{"compound": "InGaZnO4 in the amorphous state", "system": "O atom (neighbours Ga at 1.85 Å (which has 4 O), In at 2.12 Å (5 O), In at 2.15 Å (5 O); 3.6 Å from the defect) at an O vacancy (charge 0; the missing O was bonded to 3 In and 1 Ga; nearest metals Ga at 1.4 Å, In at 1.9 Å, In at 2.2 Å, In at 2.6 Å and Ga at 3.4 Å)", "method": "HSE06 ΔSCF on r2SCAN geometries", "remark": "not checked against measurements; a learned potential made the glass", "core-level O 1s binding-energy shift (relative to its element's mean in the defect-free film) [eV]": -0.16}
{"compound": "α-cristobalite SiO2(101) surface with 4.9 single silanol groups per nm²", "system": "O atom (in Br2HHfO; bonded to H and Hf; donating an H bond to O) of the adsorbed product of the step O-HfBr3* + H2O → O-HfBr2(OH)* + HBr (earlier: HfBr4 binds at O-H and loses Br as HBr), adsorbed at an areal density of 0.61/nm²", "method": "PBEsol ΔSCF on r2SCAN+rVV10 geometries", "remark": "not checked against measurements; the product may have lower forms", "core-level O 1s binding-energy shift (relative to O bonded to 2 H in gaseous H2O) [eV]": -2.95}